Within MACE-MPA-0 (machine-learned potential), ScHf3C2S2 (space group P3m1) (remark: without LO-TO splitting) is found to have a highest phonon wavenumber at q = 0 (without LO–TO splitting) of 468 cm⁻¹.
A (010) slab of monoclinic TiIrZn2 (space group P2_1/m) (8.5 Å thin film) was studied in DFT (LDA), where its vacuum work function equals 4.81 eV.
V substituting for Sn in SrSnO3 (space group Imma) (1 in 6) was studied in DFT (r2SCAN), where its unit-cell parameter a equals 5.691 angstrom, its cell parameter along the b axis equals 7.964 angstrom, its cell parameter along the c axis equals 5.728 angstrom, its average of the 6 shortest interatomic distances from the doping site equals 1.960 angstrom and its relative change in mean atomic volume equals -2.132 %.
Within hybrid DFT (HSE06), cubic MgRh2 (space group Fd-3m) is found to have an E_f of -0.32 eV per atom.
CuAuLi8 (space group I41/a) was studied in WC, where its average DOS within approximately ±0.4 eV of the Fermi level equals 0.367 states/eV per atom.
tetragonal Nb2MoSi2 (space group P4/mbm) was studied in DFT (r2SCAN), where its average DOS within approximately ±0.4 eV of the Fermi level equals 0.580 states/eV per atom.
Within PET-MAD-S 1.6 (machine-learned potential), tetragonal CdSn2Te3 (space group I4/mmm) is found to have an atomic volume of 31.0 Å³ per atom.
Within r²SCAN+SOC, neutral antisite indium on the magnesium sublattice (InMg) in tetragonal MgRh4In3 (space group I4/mmm) (supercell of 32 atoms) is found to have an average DOS within approximately ±0.4 eV of the Fermi level of 0.285 states/eV per atom.
Within PET-MAD-S 1.6 (machine-learned potential), tetragonal Mg2Y3Ag (space group P4/mmm) is found to have a bulk elastic modulus of 47 GPa.
Neutral antisite phosphorus on the copper sublattice (PCu) (site 2 of 2) in tetragonal ordered ZrCuGe0.5Si0.5P (space group P-4m2) (32-atom simulation cell, with respect to the elemental phases) was studied in r²SCAN+SOC, where its energy of formation equals 3.23 eV.
Within AM05, MnBi2GeS6 (space group R3) (remark: not the ground state; doubtful: the moment doesn't fit the electron count, so bands are partly filled on this k-mesh) is found to have a maximum spin magnetic moment on a single atom of 2.995 Bohr magnetons.
A (010) slab of triclinic La3Ag3In (space group P-1) (11.2 Å thin film) was studied in vdW-DF3-opt1 (remark: doubtful: it includes the strain energy of another functional's geometry), where its surface energy per unit area equals 0.85 J/m2.
A (0001) slab of hexagonal Ag3Zn3Al (space group P6_3/m) (11.1 Å thin film) was studied in DFT-PBEsol (remark: doubtful), where its vacuum work function equals 4.65 eV.
Within r²SCAN+rVV10, orthorhombic ordered CuSn0.5Ge0.5O3 (space group Pmm2) (remark: doubtful: it includes the strain energy of another functional's geometry) is found to have an E_f of -1.26 eV per atom.
Within hybrid DFT (HSE06), monoclinic PdNiGe (space group P2_1/m) is found to have an average DOS within approximately ±0.4 eV of the Fermi level of 0.150 states/eV per atom.
Within DFT-PBEsol, a (10-10) slab of hexagonal LaIr (space group P6_3/mmc) (3.8 Å thin film) is found to have a vacuum work function of 2.25 eV.
Within DFT-PBEsol, trigonal Cr2Al (space group P-3m1) is found to have an average DOS within approximately ±0.2 eV of the Fermi level of 0.640 states/eV per atom and an average electron speed at the Fermi level of 3.833 10⁵ m/s.
trigonal FrAgSnF6 (space group P312) was studied in hybrid DFT (HSE06) (remark: doubtful: two programs disagree under PBEsol), where its cell parameter along the c axis equals 6.314 angstrom.
Within DFT (r2SCAN), a (001) slab of orthorhombic Nb6Mo5Ge (space group Immm) (20.3 Å thin film) is found to have a surface energy per unit area of 2.90 J/m2.
Within hybrid DFT (HSE06), the (10-10) surface of Zr6CN2 (space group P-31m) (19.6 Å film) is found to have a theoretical energy band gap of 0.00 eV.
monoclinic Zn2HfSnO6 (space group P2_1/c) was studied in DFT (r2SCAN), where its me* equals 0.29 m₀.
An antimony-on-selenium substitution (SbSe) in tetragonal MgPb2S2Se (space group I4/mmm) (1 out of 5) was studied in DFT (LDA), where its theoretical widest band gap in the vicinity of the Fermi level equals 0.660 eV and its theoretical gap between the highest occupied and lowest unoccupied levels equals 0.000 eV.
A (100) slab of triclinic CuClI (space group P-1) (8.1 Å thin film) was studied in DFT (r2SCAN), where its average DOS within approximately ±0.2 eV of the Fermi level equals 1.071 states/eV per atom.
Within DFT-PBEsol, TaWCo4 (space group P63mc) is found to have an E_f of -0.15 eV per atom.